Computed values

When an In atom (bonded to 6 O at 2.11 to 2.61 Å) in reduced-density amorphous InGaZnO4 (ρ = 4.75 g cm⁻³) (pristine, quenched model 8) is calculated with r2SCAN with semicore states (remark: such values missed their lab check, which had only other elements; a learned potential made the glass), the C_Q(¹¹⁵In) is 306 MHz.